Simulation summary

| crystal | symmetry | functional | remark | volume [Å³ per atom] |
|---|---|---|---|---|
| Hf3ZrN4 | C2/c | PBEsol | - | 11 |
| Ba2CoB2O6 | C2/m, no. 12 | PBEsol | not the ground state | 12 |
| Ca2Pd2Au3 | C2/m, no. 12 | PET-OMat-S (machine-learned potential) | - | 21 |
| Ag8P | I4/mmm, no. 139 | PBEsol | - | 16 |